- monoclinic Tl$_2$InNpBr$_8$ (space group P2/m), Np-237 Mossbauer data: r2SCAN meta-GGA Np Mössbauer isomer shift with respect to NpAl$_2$ 30 mm/s